First-principles data

compound	symmetry	case	theory	remark	isotropic ²⁷Al hyperfine coupling a [MHz]	axial ²⁷Al hyperfine coupling b (A∥ = a + 2b) [MHz]
alpha-aluminium oxide	R-3c	Ta interstitial defect (Ta_i), charge +2, spin 1/2, about Ci symmetry, nucleus: Al with 6 O at 1.80 to 2.00 Å, 2.91 Å from the atom with the most spin, mean of 2 alike	DD-PBE0 on HSE06 geometries	this charge is never the stable one; the isotropic part lacks core polarization	11.5	0.68
aluminium nitride (AlN)	-	defect pair of a S dopant on a N site and a Zr dopant on an Al site (SN–ZrAl), charge 0, spin 1, about C3v symmetry, nucleus: Al with 4 N at 1.89 to 1.92 Å, 4.38 Å from the atom with the most spin	r²SCAN on HSE06 geometries	the isotropic part lacks core polarization	-2.06	-0.09